Simulation summary

At the PET-OMAD-S+D3(BJ) (machine-learned potential) level, InGa5Al2S8 [P3m1] shows a shear modulus (Hill average) of 23.21 GPa, a Young's modulus (Hill average) of 58.70 GPa, an elastic constant C11 of 106.4 GPa, an elastic constant C12 of 35.53 GPa, an elastic constant C13 of 16.01 GPa and an elastic constant C33 of 53.74 GPa. At the GGA-PBE level, Dy₃Ni₆Si₂ [Im-3m, cubic] shows a formation energy of -0.66 eV per atom.